Calculated properties

According to r2SCAN, the (100) face of Fe-Ir compound Fe8Ir in I4/mmm, tetragonal (film 8.5 angstroms in thickness) has a mean distance to the nearest neighbour of 2.456 Å, a distance between the film's outermost nuclei of 7.180 Å and a shortest distance between two atoms of 2.401 Å.
At the LDA level, a (110) thin film of Sn2Ca2AsP (around 12 angstroms thick, outermost calcium swapped out for strontium) shows a work function of 3.83 eV.
According to HSE06, the (010) face of Al3InAs3Sb in Cm, monoclinic (film 4.2 angstroms in thickness) has a surface energy of 0.53 J/m2.
At the LDA level, InGa6P7 (indium gallium phosphide) in Imm2, orthorhombic shows a calculated widest gap near the Fermi level of 1.300 eV and a calculated gap between filled and empty levels of 1.300 eV.
At the r²SCAN+SOC level, the (10-10) face of Mg-Au-Cu-Sn compound Mg2Au4CuSn in R-3m, rhombohedral (film 5.3 angstroms in thickness) shows a calculated band gap of 0.00 eV.
At the r2SCAN level, Ni substituting for Si in Cu2ZnSiSe4 in Pmn21 (1 in 4) (remark: doubtful: the moment doesn't fit the electron count, so bands are partly filled on this k-mesh) shows a net spin moment of the cell of 2.178 μB and a largest spin moment on one atom of 1.254 μB.
At the LDA+U+SOC level, the (001) face of holmium dodecaboride in Fm-3m, cubic (film 7.4 angstroms in thickness) shows a work function of 5.45 eV. In the lab, HoB12 (phase not stated) shows a work function of 4.43 eV (compact sample, effective value at 1900 K, thermionic emission).
At the r2SCAN level, the (010) surface of In5N2As2Sb in Cm (6.0 Å film) shows an ionization potential of 5.08 eV.